{"compound": "monoclinic zirconia", "system": "pair made of Ga on the Zr site and a vacancy on the O sublattice (Ga_Zr–V_O), charge 0, spin 1/2, on the O site with 3 Zr at a mean 2.09 Å, about C1 symmetry, nucleus: Zr with 6 O at 2.04 to 2.28 Å, 3.48 Å from the atom with the most spin", "method": "r2SCAN on HSE06 geometries", "remark": "hardly checked against measurements for such a metal; this charge is never the stable one; much of the isotropic part may be the PAW potential's error; the isotropic part is numerically unsure by about 3 MHz; the orbital term is left out, and may be large; the isotropic part lacks core polarization; in a test radical the isotropic part was over 25% off the all-electron value", "isotropic component of the ⁹¹Zr hyperfine tensor [MHz]": -44.0}